DFT results

| Crystal | Symmetry | Functional | Result |
|---|---|---|---|
| tetragonal Cs$_{2}$BrClF$_{2}$ | P4/mmm | at 0 K, the Pockels tensor | largest linear electro-optic coefficient at constant strain 0.00 pm/V; best-direction ratio of clamped n³r to the dielectric constant along the field 0.00 pm/V; largest n³r at constant strain 0.00 pm/V |
| tetragonal W$_{2}$AlLiO$_{8}$ | P-4m2 | at 0 K, r2SCAN | largest linear electro-optic coefficient at constant strain 2.36 pm/V; clamped n³r along the optimal direction 13.7 pm/V; largest clamped electro-optic figure of merit n³r/ε with ε along the field 2.02 pm/V |
| trigonal GeAsH | P3m1 | at 0 K, PBEsol | largest linear electro-optic coefficient at constant strain 2.68 pm/V; largest n³r at constant strain 31.8 pm/V; largest clamped electro-optic figure of merit n³r/ε with ε along the field 6.06 pm/V |
| orthorhombic LiSiON | Pca2$_{1}$ | at 0 K, r2SCAN | largest linear electro-optic coefficient at constant strain 1.47 pm/V; clamped n³r along the optimal direction 9.0 pm/V; largest clamped electro-optic figure of merit n³r/ε with ε along the field 1.07 pm/V |
| hexagonal SnNaP | P6$_{3}$mc | at 0 K, r2SCAN+rVV10 | largest linear electro-optic coefficient at constant strain 2.11 pm/V; largest n³r at constant strain 36.4 pm/V; best-direction ratio of clamped n³r to the dielectric constant along the field 3.43 pm/V |
| monoclinic Mo$_{2}$BeO$_{7}$ | C2 | at 0 K, r2SCAN | largest linear electro-optic coefficient at constant strain 4.84 pm/V; clamped n³r along the optimal direction 32.6 pm/V; largest clamped electro-optic figure of merit n³r/ε with ε along the field 5.21 pm/V |
| K2Pb2O3 | I213 | at 0 K, r2SCAN+rVV10 | largest linear electro-optic coefficient at constant strain 0.50 pm/V; clamped n³r along the optimal direction 5.3 pm/V; largest clamped electro-optic figure of merit n³r/ε with ε along the field 0.55 pm/V |
| trigonal Sn$_{3}$TlRb$_{2}$F$_{9}$ | P3c1 | at 0 K, r2SCAN | largest linear electro-optic coefficient at constant strain 2.65 pm/V; clamped n³r along the optimal direction 11.9 pm/V; largest clamped electro-optic figure of merit n³r/ε with ε along the field 1.43 pm/V |